vdW-DF-C09 run on KRbCo2O3 (R-3m) (remark: not the ground state) finished: density of states within about 0.2 eV of the Fermi energy = 0.502 states/eV per atom, spin polarization near EF = -21.76 %, highest spin moment of any atom = 1.050 μB
r2SCAN meta-GGA run on In2GaNAs2 (P3m1) finished: density of states within about 0.2 eV of the Fermi energy = 0.096 states/eV per atom